Computed values

With LDA, we obtain for neutral antisite Pb on the Sb sublattice (PbSb) in PbSb2O3S3 (Cm) (supercell size: 27 atoms) a calculated largest energy gap near the Fermi level of 1.315 eV and a calculated electronic gap between occupied and empty levels of 0.000 eV.